crystal	symmetry	system	theory	remark	result
Si0.5Ge0.5(100)-(2×1) with one F per dimer atom	-	etch step F(g) → F (on the site's own Si), with the surface's Si-Si parted (the first reaction of F• near the Si-Ge back bond of (*Ge)(*Si)SiF2; once the site has reacted with 1 F2), site with one Si initially bonded to two F (1.59, 1.59 Å), one Si (2.34 Å) and one Ge (2.38 Å), cell area 1.22 nm²	HSE06-D3(BJ)//r2SCAN+rVV10 with a CCSD(T) cluster correction	not checked against measurements; one random arrangement of the alloy	reaction energy ΔEr from the isolated reactants to the product -3.94 eV
PdAl	P213	Pd-Al divacancy	GGA-PBEsol	not checked against measurements	association energy (energy released on pairing) for Al vacancy and Pd vacancy 0.23 eV
polar Pca2₁ HfO2 with cation-site fractions of 3.12% Al and 3.12% V	-	zero stress, one Hf30AlVO64 special quasirandom structure (SQS)	HSE06	not checked against measurements	a 5.272 Å; cell length b 5.013 Å; lattice parameter c 5.050 Å
reduced-density amorphous InGaZnO4 (ρ = 5.24 g cm⁻³)	-	Zn atom (neighbours O at 1.87, 1.89, 2.09 and 2.12 Å; nearest metal In at 2.93 Å; 2.89 Å from the defect) at interstitial H (charge +1; as a hydroxyl; nearest metals In at 2.8 Å, Zn at 2.9 Å, In at 3.0 Å, Zn at 3.0 Å and In at 3.1 Å)	HSE06 ΔSCF on r2SCAN geometries	not checked against measurements; a learned potential made the glass; includes a lasting rearrangement of the glass; without the cell's charged background, about 0.2 eV higher per unit of positive charge	Zn 2p core-level shift (CLS) from the mean Zn binding energy in the pristine film 0.12 eV
Si	-	defect pair of a hydrogen interstitial and a substitutional palladium dopant (H_{i}–Pd_{Si}), total magnetic moment 1 μB for q = 0 and 0 μB for q = -1	r2SCAN + one-dimensional multiphonon theory with HSE06 coupling	the spin is unsure; one vibration describes it poorly; such values missed their lab check badly, and real capture can be far faster	electron-capture cross section of the 0 charge state at 300 K, direct multiphonon process 1.5e-15 cm²
pristine m-HfO2(001)	-	ordered monolayer of the amine C10H6F17N (R-NH2 → RNH2*, R = 1H,1H,2H,2H-perfluorodecyl), surface density 2.53 molecules per nm², 2 in each cell	rev-vdW-DF2	this kind of calculation missed its lab check; includes a rearrangement of the surface	SAM thickness (uncoated surface's top atom to molecules' top atom, H atoms excluded) 10.8 Å
GaAs	-	bismuth at the arsenic position (BiAs), atoms exchanged with reservoirs of the pure elements	rev-vdW-DF2 with HSE06 band edges	not checked against measurements	E_form (EF at midgap) 1.37 eV; stable charge state q at midgap EF 0.00 e
gas-phase fragmentation of CdI2⁺ to I⁺ and neutral CdI	-	-	ωB97M-V//ωB97X-D3(BJ)	not checked against measurements	energy change on dissociation at 0 K 3.76 eV
HfF4 adsorbate on the clean (110) surface of tungsten	-	adsorbed as the whole molecule, 0.88 per square nanometre	vdW-DF2	the same calculation in r2SCAN+rVV10 missed its lab check	E_slab+ads − E_slab − E_ads,free -1.24 eV
a rearranged form of bare β-Si3N4(0001), after replacing 2 N by 3 O at 2.0 places per nm²	-	1.50 nm² cell	HSE06//r2SCAN+rVV10	a rebuilt layer, which a real surface needn't reach	highest occupied energy level in the top half of the slab with respect to vacuum -7.25 eV; lowest unoccupied state in the upper half of the slab, referenced to the vacuum level -2.67 eV
ordered Sc0.125Al0.875N	Cm, No. 8	chromium interstitial (Cr_{i}), ordered alloy, chemical potentials referenced to the elemental phases	HSE06	a lower state may be missing; not converged with the cell's size; a hybrid suits this metal reservoir poorly; not checked against measurements	E_f(q = -1, EF = E_VBM) 11.40 eV
H atom in an interstitial position near the boundary between nitrided SiO2 and 4H-SiC polar faces	-	4.9 Å into the 4H-SiC from interface 1, the Si face, (0001), of 4H-SiC against nitrided SiO2, bonded to 1 C + 1 Si at charge +1, bonded to 4 Si at charge -1	HISS	one site in one model; a metastable level in HSE06; its depth differs with its charge; the same calculation in HSE06 missed its lab check	defect level (0/-1) above EV of 4H-SiC 1.49 eV
bare copper(111)	-	reaction BuPO3H2 → C4H10O3P* + H* (by C-H scission; BuPO3H2 = butylphosphonic acid), 1.48 nm² periodic slab, gas held at 10 Pa	transition-state theory on rev-vdW-DF2//r2SCAN+rVV10	this method missed its lab check on sticking probabilities; assumes that the H is carried off; with estimated vibrations	log10 of the net turnover frequency in s⁻¹ at 150 °C, neglecting competing reactions -6.8; log10 of the net turnover frequency in s⁻¹ at 250 °C, neglecting competing reactions -5.8; log10 of the net turnover frequency in s⁻¹ at 350 °C, neglecting competing reactions -5.1; log10 of the net turnover frequency in s⁻¹ at 450 °C, neglecting competing reactions -4.5
wurtzite Al0.75Sc0.25N with Be on 18.8% of the cation sites and compensating vacancies on 6.25% of the N sites	-	stress-free, one quasi-random Al27Sc12Be9N45 cell	GGA-PBEsol	-	ε⊥(0) relative to c at fixed strain 9.97; static k value along c at fixed strain 15.28
gaseous ZrF	-	name: zirconium monofluoride	ωB97M-V without VV10//ωB97X-D3(BJ)	a ground state's spin is unsure	permanent dipole moment (PDM) 1.70 D
gas-phase reaction Si(CH3)3(OCH3) + Si(CH3)(OSiH3)3 → Si(CH3)4 + Si(OCH3)(OSiH3)3	-	second reactant: a molecular model of a methyl; surface modeled: a low-k organosilicate	PW6B95-D3(BJ)//ωB97X-D3(BJ)	not checked against measurements	heat of reaction ΔH at 298 K 0.5 kJ mol⁻¹
an interstitial H2 molecule in amorphous Ga-Zn oxide (Ga:Zn = 1:5)	-	mean over sites beside voids, Fermi level at the conduction band minimum, against H2 gas	r²SCAN	a learned potential made the glass; not checked against measurements	formation energy E_f of the intact H2 molecule with charge 0 0.05 eV
amorphous phase of Si4O5N2	-	one NO molecule, one simulation cell's bottleneck, Si8N3O5 ring, centered 1.97 Å from the closest atom of the pristine glass, closest contact O···O = 2.41 Å	rev-vdW-DF2 on r2SCAN+rVV10 geometries	not checked against measurements; a learned potential made the glass; the search can miss sites where the gas takes an electron or reacts	activation energy for permeation, from the gas phase to the top of the easiest path through the glass 0.81 eV
splitting of the Si–F bond in Si(SiH3)3–F (a cluster mimicking Si after halogen-based etching) by molecular water under aqueous conditions	-	neat H₂O, associative path, 3 added explicit H₂O	r2SCAN-D4/SMD//B3LYP-D4	this method missed its lab check	ΔG(separated reactants → reactant complex) at 25 °C 18.2 kJ mol⁻¹; G(adduct intermediate) − G(separated reactants) at 25 °C 64.2 kJ mol⁻¹; ΔG‡ of TS2 (Si–F scission with 2 H transfers, 25 °C) measured from the separated reactants 66.7 kJ mol⁻¹; G_rel of the product complex (25 °C, reference: infinitely separated reactants) 20.3 kJ mol⁻¹
N2* on the N-terminated ε-TaN(10-11) surface	-	-	RPBE//rev-vdW-DF2	the same calculation in rev-vdW-DF2 missed its lab check	chemisorption or physisorption energy (negative if bound) -0.93 eV; ΔEf [NH3(g)/H2(g) reference] 0.68 eV
single Na atom on free-standing ML 1H-MoS2 with a pair of nearest-neighbour vacant S columns	-	initial adsorption site, periodic layer of 77 atoms per supercell	r2SCAN+rVV10	-	HOMO energy relative to the vacuum level on the atom's side -5.12 eV; lowest unoccupied molecular orbital (LUMO) energy with respect to the vacuum on the atom's side of the sheet -4.52 eV
single Cl atom on a pristine freestanding 1H-WS2 monolayer	-	translocation transition state	r2SCAN+rVV10	-	net magnetic moment 1 Bohr magnetons
NbC	Fm-3m	Co migration by the vacancy mechanism, on Nb's site, paired with a vacancy of Nb	RPBE on r2SCAN geometries	not checked against measurements; the ideal crystal is unstable in this method; a lower path may be missing; activation energies built on it missed their lab check	barrier to long-range 3D migration 3.56 eV; highest saddle-point energy for solute jumps, relative to the most stable solute–vacancy pair 1.00 eV
O vacancy with added N near the amorphous Al2O3/amorphous InGaZnO4 interface	-	1.2 Å from interface 1 on the amorphous Al2O3 side	HSE06	one site in one model	total spin moment in charge state +3 2 Bohr magnetons; minimum bond length at the N atom (N–O bond), charge state +3 1.218 Å; IAO charge on the nitrogen atom (q = +3) -0.11 e; peak single-atom spin from Hirshfeld population analysis, on N, in the +3 charge state 0.96 Bohr magnetons